Calculated properties

Compound, Space group, System, experiment, Theory, Remark, Result
ordered AlAs0.5Sb0.5, "R3m, #160", uniaxial strain ε = +0.5% along [11-20], -, GGA-PBEsol, -, strain energy Es 0.166 meV per atom; uniaxial stress (tension positive) 0.431 GPa
Zn2PBr, "I-42d, #122", -, -, PBEsol+U, -, harmonic mean of the directional hole effective masses 0.786 m_e
wurtzite AlAs, P63mc, -, -, sX-LDA, doubtful: it includes the strain energy of another functional's geometry, ΔE relative to the ZB phase 5.38 meV per atom
Ir3Rb2CsS6, "Cm, #8", +2% equibiaxial strain in (001), -, HSE, -, frequency of the lowest Γ-point optical mode (negative values denote imaginary frequencies) 69.27 cm^-1
Hf3Sc2N4, "P-3m1, #164", -, -, WC, -, formation energy -2.10 eV atom⁻¹
SbTaO4, "I41/a, #88", -, -, WC, -, frequency of the lowest Γ-point optical mode (negative values denote imaginary frequencies) 35.92 cm^-1
V5Mo2, I4/mmm, -, -, r²SCAN, -, density of states within about 0.2 eV of the Fermi energy 1.196 states/eV per atom
zircon (ZrSiO4), -, +4.5% equibiaxial strain in (110), -, vdW-DF-C09, -, strain energy Es 39.95 meV per atom; average in-plane stress (tensile positive) 12.62 GPa
TiGeSi2O8, "Immm, #71", -0.8% equibiaxial strain in (001), -, optB88-vdW, -, calculated energy gap 1.54 eV
CdCN2, R-3m, -1% biaxial strain in the (0001) plane, -, MN12-SX, -, calculated smallest direct gap 3.359 eV
AlGa3PSb3, "R3m, #160", -, -, MACE-MPA-0 (machine-learned potential), -, frequency of the lowest Γ-point optical mode (negative values denote imaginary frequencies) 39.10 cm^-1
GaScIn2N4, "R3m, #160", -, -, HSE, -, calculated energy gap 2.38 eV
cesium dichloroiodate, "P63/mmc, #194", -, CsICl2 (R-3m): density = 3.86 g/cm³, r²SCAN, -, mass density 2.567 g cm⁻³; mean NN distance 2.808 Å; a-axis lattice constant 5.747 Å; c 14.96 Å; average of the 6 shortest interatomic distances from the Cs site 3.518 Å
Hf3TiIr4, Imm2, -0.5% biaxial strain in the (100) plane, -, optB88-vdW, -, calculated energy gap 0.00 eV
Zn2GeSiN4, I-4, -, -, GAM, -, shear modulus (VRH average) 111.0 GPa; aggregate Young's modulus Y (VRH) 272.6 GPa; C11 268.2 GPa; C12 106.9 GPa; C13 126.3 GPa
ScBN2, P2/m, -, -, GGA-PBEsol, -, density of states within about 0.4 eV of the Fermi energy 0.119 states/eV per atom